Calculations on Ag5 La1 S4 in C2/m with PET-OMAD-S (machine-learned potential) yield a formation energy of -0.5 eV per atom.

With r²SCAN, we obtain for Ti5Al2C3 MAX phase a formation energy of -0.9 eV per atom.

Calculations on K1 Rb1 Te1 Zn1 in F-43m with MS-B86bl yield a formation energy of -0.5 eV per atom.

With OFR2, we obtain for In2AsAl2P5 in I-4m2 a formation energy of -0.3 eV per atom.

Calculations on TaTi5C4 in P3m1 with r²SCAN yield a formation energy of -0.8 eV per atom.

Calculations on Ag1 Y4 Zn1 in P4/mmm with r²SCAN yield a formation energy of -0.2 eV per atom.

Calculations on N3 Ti2 Y1 in I4/mmm with PET-OMAD-S (machine-learned potential) yield a formation energy of -1.8 eV per atom.

Calculations on Au1 Ti1 Tl2 in P4/mmm with r²SCAN yield a formation energy of 0.1 eV per atom.

Calculations on Cu6 Fe2 Ge1 S8 in P-4m2 with r²SCAN (remark: not the ground state) yield a formation energy of -0.4 eV per atom.

Calculations on In2 Pd1 Rh1 in P4/mmm (P4/mmm order with 67% unlike pairs) with PBEsol yield a formation energy of -0.5 eV per atom.

With r²SCAN+SOC, we obtain for Rb3K2AuSb2 in R-3m a formation energy of -0.6 eV per atom.

Calculations on As4 Ca1 Mg5 in P-3m1 with SCAN (remark: doubtful: it includes the strain energy of another functional's geometry) yield a formation energy of -0.9 eV per atom.

Calculations on Ag1 Co9 Sn2 in P-3m1 with r²SCAN (remark: doubtful: it includes the strain energy of another functional's geometry) yield a formation energy of 0.2 eV per atom.

Calculations on Cd12 Gd3 Mg1 in P-6m2 with PET-OMat-S (machine-learned potential) yield a formation energy of -0.2 eV per atom.

With MACE-MPA-0+D3(BJ) (machine-learned potential), we obtain for SbCl5 in P63/mmc a formation energy of -0.9 eV per atom.

Calculations on Ge7 S1 Se5 Te1 in R3m with r²SCAN yield a formation energy of -0.1 eV per atom.

With revTPSS, we obtain for Al2 Cu1 In1 O5 in P3m1 (remark: doubtful: it includes the strain energy of another functional's geometry) a formation energy of -1.8 eV per atom.

Calculations on Pt1 Sr2 Zn1 in R3m with optB86b-vdW (remark: doubtful: it includes the strain energy of another functional's geometry) yield a formation energy of -0.6 eV per atom.

Calculations on Al2 Co1 Ni3 in P4mm with PBEsol yield a formation energy of -0.4 eV per atom.

With OFR2, we obtain for Al3 As1 In1 Sb3 in R3m a formation energy of -0.3 eV per atom.

Calculations on C7H6N4Se in P-1 with vdW-DF-C09 (remark: doubtful: it includes the strain energy of another functional's geometry) yield a formation energy of 0.2 eV per atom.

Calculations on Ba1 O9 Sc4 Sr2 in R-3m with mBEEF yield a formation energy of -3.5 eV per atom.

With HSE06, we obtain for Ge2 Rh1 in Fm-3m a formation energy of -0.4 eV per atom.

Calculations on Bi1 Cu4 In3 in C2/c with r²SCAN+SOC (remark: doubtful: it includes the strain energy of another functional's geometry) yield a formation energy of 0.0 eV per atom.